Computed values

1. Sc6FeSb2 (P-62m), (11-20) surface, ending in 2 Sc over FeSb2 and, on the other side, ending in Sc over 2 Sc: DFT-r2SCAN surface energy γ̄ (mean of top and bottom surfaces) 1.10 J m⁻², isotropic part of the mean tensile surface stress 1.0 N/m
2. (110) Fe₅Si₂B surface (No. 140), outermost layer Fe₂Si₂, subsurface 2 Fe and, on the other side, outermost layer 2 Fe, subsurface Si: DFT-r2SCAN surface energy γ̄ (mean of top and bottom surfaces) 2.39 J m⁻², isotropic part of the mean tensile surface stress 2.5 N/m
3. (010) Sc₄GeTe₃ surface (No. 65), outermost layer Sc₂GeTe, subsurface Sc and, on the other side, outermost layer Sc, subsurface 2 Te: DFT-r2SCAN surface energy γ̄ (mean of top and bottom surfaces) 0.53 J m⁻², isotropic part of the mean tensile surface stress 1.6 N/m
4. (101̄1) hexagonal Mg₃BN₃ surface, outermost layer a half-occupied layer of Mg, subsurface Mg and 2 N and, on the other side, outermost layer a half-occupied layer of Mg, subsurface N: DFT-r2SCAN surface energy γ̄ (mean of top and bottom surfaces) 1.39 J m⁻², isotropic part of the mean tensile surface stress -0.2 N/m
5. BaLaZn2Ge2 (P-3m1), (10-11) surface, ending in La over Zn and, on the other side, ending in Zn over Ge: DFT-r2SCAN surface energy γ̄ (mean of top and bottom surfaces) 0.95 J m⁻², isotropic part of the mean tensile surface stress 0.5 N/m
6. (101) MgMnRh₄Ga₂ surface (No. 123), outermost layer MgMn, subsurface 2 Rh and, on the other side, outermost layer 2 Rh, subsurface 2 Ga: DFT-r2SCAN surface energy γ̄ (mean of top and bottom surfaces) 2.22 J m⁻², isotropic part of the mean tensile surface stress 2.4 N/m
7. (101) CaCoNiSi₂ surface (No. 119), outermost layer a half-occupied layer of Ca, subsurface Co and, on the other side, outermost layer a half-occupied layer of Ca, subsurface Ni: DFT-r2SCAN surface energy γ̄ (mean of top and bottom surfaces) 1.67 J m⁻², isotropic part of the mean tensile surface stress 0.7 N/m
8. (100) Mg₂B₂₅ surface (No. 118), outermost layer a half-occupied layer of B, subsurface 2 B and B and, on the other side, outermost layer a half-occupied layer of B, subsurface Mg₂B: DFT-r2SCAN surface energy γ̄ (mean of top and bottom surfaces) 2.69 J m⁻², isotropic part of the mean tensile surface stress 2.9 N/m
9. (001) Pd₅Se surface (No. 12), outermost layer Se, subsurface Pd and, on the other side, outermost layer Pd, subsurface Pd and Pd: DFT-r2SCAN surface energy γ̄ (mean of top and bottom surfaces) 1.15 J m⁻², isotropic part of the mean tensile surface stress 1.7 N/m
10. LaRh3Si2 (P6/mmm), (11-21) surface, ending in Rh over LaRh2Si2 and, on the other side, ending in LaRh2Si2 over Rh: DFT-r2SCAN surface energy γ̄ (mean of top and bottom surfaces) 1.61 J m⁻², isotropic part of the mean tensile surface stress 2.1 N/m
11. (001) CaYAgZn surface (No. 99), outermost layer Ca, subsurface Zn and, on the other side, outermost layer Ag, subsurface Y: DFT-r2SCAN surface energy γ̄ (mean of top and bottom surfaces) 0.97 J m⁻², isotropic part of the mean tensile surface stress 0.7 N/m
12. (001) YPdPtSi₂ surface (No. 129), outermost layer Pt, subsurface 2 Si and, on the other side, outermost layer Y, subsurface Si: DFT-r2SCAN surface energy γ̄ (mean of top and bottom surfaces) 1.89 J m⁻², isotropic part of the mean tensile surface stress 1.3 N/m
13. (100) Ba₂MgSeO₆ surface (No. 225), outermost layer MgSeO₄, subsurface O and, on the other side, outermost layer O, subsurface 2 Ba: DFT-r2SCAN surface energy γ̄ (mean of top and bottom surfaces) 1.04 J m⁻², position of filled surface states above the valence band edge 0.75 eV, isotropic part of the mean tensile surface stress 1.7 N/m
14. Cu2BS3 (Cc), (110) surface, ending in half a plane of CuS over Cu and, on the other side, ending in half a plane of CuS over CuS and S: DFT-r2SCAN surface energy γ̄ (mean of top and bottom surfaces) 0.62 J m⁻², isotropic part of the mean tensile surface stress 0.4 N/m
15. GdAl2Si2 (P-3m1), (10-10) surface, ending in AlSi over AlSi and, on the other side, ending in Gd over AlSi: DFT-r2SCAN surface energy γ̄ (mean of top and bottom surfaces) 1.16 J m⁻², isotropic part of the mean tensile surface stress 0.5 N/m
16. (103) AgCuHgSnS₄ surface (No. 82), outermost layer S, subsurface Sn and, on the other side, outermost layer Ag, subsurface S: DFT-r2SCAN surface energy γ̄ (mean of top and bottom surfaces) 0.43 J m⁻², isotropic part of the mean tensile surface stress 0.2 N/m